Simulation summary

## BaCd2S3 (Cmc2_1)
r²SCAN+rVV10 shifted to the HSE06 gap results
refractive index at 589 nm (along a): 2.30
refractive index at 589 nm (along b): 2.31
refractive index at 589 nm (along c): 2.27

## Hf2TiNiCu2Al3 (Amm2)
r²SCAN results
field gradient Vzz (Cu): -3.71 ×10²¹ V/m²
field gradient's asymmetry (Cu): 0.18
quadrupole coupling size (Cu): 19.7 MHz
highest NQR line (Cu): 9.93 MHz

## Ba2BiInSe5 (Cmc2_1)
r²SCAN+rVV10 results
electron density of states mass: 0.27 m_e
effective density of conduction states at 300 K: 3.4e+18 per cm³
distance to the next conduction band: 0.44 eV
hole mass: 0.84 m_e
hole density of states mass: 1.5 m_e
effective density of valence states at 300 K: 4.5e+19 per cm³

## Ba4ZrOs3O12 (R-3m)
r²SCAN results
electron mass (in the ab plane): 3.9 m_e
electron mass (along c): 16 m_e

## Na8UO6 (R-3)
r²SCAN+rVV10 results
bulk modulus: 30 GPa

## RaHgBr4 (I4_1/amd)
r²SCAN+rVV10 results
mean Bader charge (Ra): 1.62 e
mean Bader charge (Hg): 0.74 e
mean Bader charge (Br): -0.59 e

## C2H4CdCl2N4 (P2_1/c)
r²SCAN+rVV10 results
calculated band gap: 4.75 eV

## ScTiIrGa (P4mm)
r²SCAN results
quadrupole coupling size (Ti): 9.43 MHz
highest NQR line (Ti): 2.02 MHz
field gradient Vzz (Ga): -1.17 ×10²¹ V/m²
field gradient's asymmetry (Ga): 0.00
quadrupole coupling size (Ga): 4.84 MHz
highest NQR line (Ga): 2.42 MHz

## Y3NiPt2Zn3 (P-62m)
r²SCAN results
wavelength (dip in reflectance): 620 nm
reflectance (dip in reflectance): 47 %

## La3Sb2Te (P-3m1)
r²SCAN+rVV10 results
energy of formation: -1.67 eV/atom

## Ag3Sn (Fm-3m)
r²SCAN results
states at Fermi level with spin-orbit coupling: 0.22 per eV per atom

## Ca2Zn2In (C2/m)
r²SCAN results
absorption of a small sphere in water (400 to 700 nm): 25 μm²/μm³
absorption of a small sphere in water (700 to 1350 nm): 5.4 μm²/μm³